- amorphous multicomponent oxide with In, Ga and Zn cations in a mole ratio of 3:1:2, O atom (bonded to 4 In; 3.05 Å from the defect) at interstitial H (charge -1; as H on metal; nearest metals In at 1.8 Å, In at 2.1 Å, Zn at 2.6 Å, Ga at 3.1 Å and In at 3.2 Å): LAK on r²SCAN geometries (remark: such values missed their lab check; a learned potential made the glass; usually not the lowest form at this charge) ¹⁷O quadrupole coupling constant (C_Q) -1.67 MHz
- AlAs, Ge_Al center, most stable configuration of each charge state: HSE (remark: not checked against measurements) change in defect formation energy at -1.5% volumetric strain under hydrostatic deformation, charge state +1, Fermi level at the VBM 0 meV, change in defect formation energy at +1.5% volumetric strain under hydrostatic deformation, charge state +1, Fermi level at the VBM 1 meV, strain-induced shift in formation energy under -2% in-plane biaxial strain on (001), q = +1, EF = E_VBM 76 meV, strain-induced shift in formation energy under +2% in-plane biaxial strain on (001), q = +1, EF = E_VBM 128 meV, ΔEf (q = +1, EF = E_VBM) at -1% strain under uniaxial stress along [110] 62 meV, ΔEf (q = +1, EF = E_VBM) at +1% strain under uniaxial stress along [110] 31 meV
- hcp-Ru STGB (11-22)[1-100] with Ti solute, replacing Ru at the most compressed boundary site, coverage of one solute atom per 0.95 nm²: r²SCAN (remark: this method missed its lab check) solute segregation energy, referenced to a substitutional site in bulk Ru (negative values favour segregation) -0.06 eV
- beta-N4Si3, Vac_Si–Vac_N center, charge +1, spin 1, on the N site with 3 Si at a mean 1.73 Å, about C1 symmetry, nucleus: N with 3 Si at 1.73 to 1.75 Å, 2.61 Å from the atom with the most spin: PBEsol on HSE06 geometries isotropic ¹⁴N hfcc 3.81 MHz, dipolar hyperfine coupling T of ¹⁴N (A∥ = A_iso + 2T) 2.97 MHz, ¹⁴N nuclear quadrupole coupling constant -1.54 MHz, integrated spin magnetization in the atom's Voronoi volume 0.113 electrons
- gas-phase reaction [Ti(OEt)4]2 → 2 Ti(OEt)4: a collision-limit estimate on r²SCAN-D4//PBE0-D3(BJ) (remark: not checked against measurements) maximum possible log10 k∞ at 200 °C, k∞ in s⁻¹ 10.9, maximum possible log10 k∞ at 300 °C, k∞ in s⁻¹ 12.8
- CH3CH(CH3)NC(CH3)N adsorbed on Co/Si-terminated CoSi(100): rev-vdW-DF2 (remark: this method missed its lab check) energy of formation from CH4(g), NH3(g) and H2(g) 3.52 eV
- CH3O* → CH3* + O* on the N-terminated ε-TaN(10-11) surface: r²SCAN+rVV10//rev-vdW-DF2 (remark: not checked against measurements) ΔEr (each adsorbed species calculated separately) -1.59 eV
- gaseous OsBr, name: osmium monobromide: binary-encounter-Bethe (BEB) theory on Hartree-Fock orbitals with an ωB97M-V threshold (remark: not checked against measurements; its ionization threshold is unsure; Hartree-Fock's electronic state may differ from DFT's) ionization rate constant Kiz for Maxwellian electrons at Te = 2 eV 5.1e-16 m³/s, ionization rate constant Kiz for Maxwellian electrons at Te = 3 eV 3.6e-15 m³/s, ionization rate constant Kiz for Maxwellian electrons at Te = 5 eV 2e-14 m³/s, ionization rate constant Kiz for Maxwellian electrons at Te = 10 eV 8.6e-14 m³/s